Mo₃CrN₄ in P6̄m2 / PET-OMat-S (machine-learned potential) / bulk modulus B 321 GPa
Cd2Zn3S3Se2 in R3m / Stillinger-Weber (force field) / bulk modulus B 69 GPa
CaAgP in P6̄2m / SevenNet-0 (machine-learned potential) / bulk modulus B 68 GPa
Ge3CSi16 in P1 / SevenNet-l3i5 (machine-learned potential) / bulk modulus B 85 GPa